Simulation summary

monoclinic HfO2 (P21/c), Al on Hf's site next to Ti on Hf's site, charge 0, spin 1/2, about C1 symmetry, nucleus: Ti with 7 O at 1.89 to 2.31 Å, part of the defect, 2.24 Å from the atom with the most spin by r²SCAN on HSE06 geometries (remark: not checked against measurements; a lower, rearranged state exists) → ⁴⁷Ti QCC 41.6 MHz